Computed values

- BeCd₂O₃ (Imm2, orthorhombic), -1.6% (001) biaxial strain: MACE-MPA-0+D3(BJ) (machine-learned potential) frequency of the lowest Γ-point optical mode (negative values denote imaginary frequencies) 62.21 cm-1
- KAlSeTe (I212121), on the lattice of AgAlSeTe: PBEsol (remark: without LO-TO splitting) ω_max(Γ) 405 cm-1
- Sr2NiSi3 (Pmm2): HSE06 ΘD (elastic) 404.5 K
- Ba₂CdF₂Se₂ (P4̄m2, tetragonal): r2SCAN directional harmonic mean hole mass ⟨1/mh*⟩⁻¹ 0.920 m_0